Computed values

| Formula | Case | Method | Remark | Result |
|---|---|---|---|---|
| amorphous mixed oxide of indium, gallium and zinc in the atomic proportions 2:1:2 | O atom (neighbours Zn at 1.92 Å (which has 5 O), In at 2.01 Å (4 O), In at 2.02 Å (5 O); 3.02 Å from the defect) at an O vacancy (charge +1; the missing O was bonded to 2 In and 1 Zn; nearest metals In at 2.0 Å, In at 2.1 Å, Zn at 2.3 Å, Zn at 2.9 Å and Ga at 3.6 Å) | r2SCAN | not checked against measurements; a learned potential made the glass; it may ionize in a larger cell; this form is never the stable one in HSE06 | ¹⁷O isotropic hyperfine coupling constant -39.4 MHz; ¹⁷O hyperfine tensor eigenvalue closest to zero -32.6 MHz; intermediate-magnitude ¹⁷O A-tensor principal component -32.8 MHz; principal ¹⁷O hyperfine coupling constant of largest magnitude -52.8 MHz |
| reaction Al(C2H5)2(Cp)* → Al(C2H5)2* + (Cp)* on Al/Sc-terminated Al3Sc(111) | - | rev-vdW-DF2 | - | d(Al–C) at the transition state for the bond being cleaved 2.58 Å; magnitude of the imaginary vibrational wavenumber at the saddle point, slab kept rigid 88 cm⁻¹; net charge on the adsorbate at the saddle point (Bader partitioning) -0.58 e; E_ZPE(TS) − E_ZPE(IS) 0.03 eV |
| amorphous HfO2 with 6.7 OH/nm² | reaction O-H* + HfCp(NMe2)3 → O-Hf(C5H5)(NMe2)2* + HNMe2 (HfCp(NMe2)3 = (cyclopentadienyl)tris(dimethylamido)hafnium) at a full inhibitor layer of benzenethiol (bound by PhSH + OH* → C6H5S* + H2O; 4.2 per nm²), less one molecule per cell,, lateral cell area: 1.19 nm² | r2SCAN+rVV10 | not checked against measurements; a surface atom is drawn up, over an unknown barrier; from a constrained structure, not a true saddle; one patch of a glass that a learned potential made; the true top may be higher | transition-state energy referenced to the reactants at infinite separation 0.04 eV; barrier height measured from the adsorbed state 0.94 eV; change in transition-state energy due to the inhibitor (inhibited − uninhibited, most favorable site on each) 1.77 eV |
| the reaction cyclo[CH(SiCl3)CHCHCHCH]* → (Cp)* + SiCl3* on Si-terminated Mo3Si(110) | - | harmonic transition-state theory on RPBE//rev-vdW-DF2 | the reactant is unbound in this method, so this means little | log10 of the forward rate coefficient in s⁻¹ at 200 °C 3.5; log10 of the forward rate coefficient in s⁻¹ at 300 °C 5.1; log10 of the forward rate coefficient in s⁻¹ at 400 °C 6.3 |